formula & symmetry & functional & remark & magnetic moment per atom [Bohr magnetons per atom] \\
\hline
MnAl3Ge & Pmm2 & r2SCAN & - & 0.01 \\
ZnCrTiSe₃S & Cm & r2SCAN+rVV10 & the magnetic order is undecided & 0.50 \\
FeAl₂Ge & P2/m & r2SCAN & - & 0.00 \\
ZnCo₃Fe₈O₁₆ & R3m & r2SCAN+U & - & 1.11 \\
CrIr₂O₆ & Pnnm & r2SCAN+rVV10 & - & 0.00 \\
BaCI & P-3m1 & SCAN & - & 0.00 \\
ZnSnSe2 & Pnma & r2SCAN+rVV10 & - & 0.00 \\
Co₁₁Ni₂Pd₃ & Pm-3m & r2SCAN & - & 1.51 \\